First-principles data

AuO2 (Fd-3m)
functional: PBE+U
remark: doubtful
density of states within about 0.4 eV of the Fermi energy: 0.903 states/eV per atom

RuCoAl2 (P4/mmm), -2.4% biaxial strain in the (001) plane
functional: DFT (r2SCAN)
lattice parameter a: 2.847 Å
unit cell dimension c: 5.922 Å
crystal density: 7.404 g/cm3
mean nearest-neighbour distance: 2.481 Å
shortest Ru–X distance (X in the first shell): 2.536 Å
maximum first-shell Ru–neighbour separation r_max: 2.536 Å

tungsten molybdenum oxide (WMoO₆) (P4mm, no. 99)
functional: DFT (r2SCAN)
remark: doubtful: it includes the strain energy of another functional's geometry
enthalpy of formation: -2.17 eV/atom

Mn₂Au intermetallic (I4/mmm, no. 139)
functional: DFT (PBE)
remark: not the ground state; without LO-TO splitting
ω_max(Γ): 253 cm⁻¹